Simulation summary

formula & space group & case & theory & remark & IP [eV] \\
\hline
Mg$_{3}$Sn$_{5}$O$_{8}$ (magnesium tin oxide) & Cmm2 & two-dimensional (2D) nanosheet, number of layers: 1 & HSE06+D3 & doubtful & 5.51 \\
CuHfNS & R-3m & (11-20) surface, 7.2 Å film & DFT-PBEsol & - & 5.17 \\
Pb$_{2}$HgF$_{6}$ (lead mercury fluoride) & Immm & (0 0 1) slab, thickness t = 12.2 Å & HISS+SOC & - & 7.73 \\
Hf$_{4}$ZrS$_{8}$Te$_{2}$ & C2/m & two-dimensional (2D) nanosheet, number of layers: 1 & vdW-DF2 & - & 5.23 \\
Pt$_{2}$Se$_{3}$Te & C2/m & two-dimensional (2D) nanosheet, thickness of 3 layers & r²SCAN+rVV10 & - & 4.82 \\
Zn$_{5}$S$_{4}$Te & I-4 & (1 0 0) slab, thickness t = 13.0 Å & DFT-HSE06 & - & 6.26 \\
Cu2ZnCl4 & I-42m & (101) surface, 4.7 Å film & DFT-HSE06 & - & 6.80 \\
WMoTe$_{4}$ (tungsten molybdenum telluride) & Cmm2 & two-dimensional (2D) nanosheet, thickness of 3 layers & MS1 & - & 4.87 \\